Task: estimate the GGA-PBEsol result for the (010) surface of Co2PAs (space group Pmn21) (5.2 Å film).
Answer: surface formation energy 2.0 J/m²